Simulation summary

With r2SCAN-D4//ωB97X-D3(BJ), we obtain for the gas-phase dissociation Co(CO)2(NO)(NCMe) → Co(CO)2(NCMe) + NO (NCMe: acetonitrile) (remark: not checked against measurements) a dissociation energy at 0 K of 2.41 eV.